DFT results

Crystal; System; Method; Remark; Bulk-to-segregation-site energy difference for the solute, substitutional in bulk CuAl2 as reference (negative = exothermic segregation) [eV]
Ag substituting for Cu at the (211) twin boundary in θ-CuAl2; substituting on the most compressed Cu site, one solute atom per 0.74 nm²; r2SCAN meta-GGA; not checked against measurements; -0.01